Task: estimate the rigid-ion Morse (force field) result for rhombohedral Cr2 Ni1 O6 Sn1 in R3, #146 (biaxially strained by +0.75% in the (11-20) plane).
Answer: V/N 10.6 A^3/atom

Task: estimate the rev-vdW-DF2 result for orthorhombic In2 S1 Te1 in Ima2, #46.
Answer: V/N 29.7 A^3/atom

Task: estimate the LDA result for CoNi3Al2 in Pmmm (spins parallel).
Answer: V/N 10.9 A^3/atom

Q: What does PBEsol give for tetragonal Ag3 In2 Sn2 in I4mm, #107 (biaxially strained by +2% in the (001) plane)?
A: The V/N is 21.6 A^3/atom.

Task: estimate the LAK result for tetragonal Al1 Mg6 Sn1 in P4/mmm, #123.
Answer: V/N 21.4 A^3/atom

Q: What does PBEsol give for orthorhombic Hf1 O8 Ti1 Zr2 in C222, #21 (biaxially strained by +1.5% in the (010) plane)?
A: The lowest zone-centre optic mode frequency (negative when imaginary) is 109.2 cm-1, the relative permittivity εr (electronic contribution, averaged over directions) is 4.903 and the orientationally averaged refractive index in the long-wavelength limit is 2.214.

Q: What does HSE06 give for rhombohedral Mn2 Ni1 O6 Ti1 in R3, #146?
A: The heat of formation is -2.16 eV atom⁻¹.

Task: estimate the AM05 result for tetragonal Ba2 Cd1 Mg4 Ni2 Zn1 in P4mm, #99 (remark: doubtful: it includes the strain energy of another functional's geometry).
Answer: heat of formation -0.04 eV atom⁻¹

Q: What does PBEsol give for tetragonal Mg2 S1 Te1 in I-42d, #122 (remark: doubtful)?
A: The hole conductivity effective mass (directional harmonic mean) is 0.737 mₑ.

Task: estimate the r2SCAN result for cubic Cd1 Cr1 O6 Sn1 Sr1 in F-43m, #216.
Answer: calculated density 6.447 g/cm^3, mean nearest-neighbour (NN) spacing 2.085 angstrom, a-axis lattice constant 7.835 angstrom and average nearest-neighbor distance at the 12-coordinate Cd site 2.771 angstrom

Q: What does HSE06+D3(BJ) give for rhombohedral In3 Se4 in R-3m, #166 (uniaxially strained by -3.6% along [1-100])?
A: The electronic density of states near the Fermi level (within about 0.2 eV) is 0.149 states/eV per atom, the E(ε) − E(0) is 7.993 meV per atom and the axial stress under uniaxial loading (tensile positive) is -3.043 GPa.

Q: What does r2SCAN give for monoclinic Cr2 Ta5 in C2/m, #12 (lattice fixed to that of Ta5Mo2)?
A: The incompressibility is 167 GPa.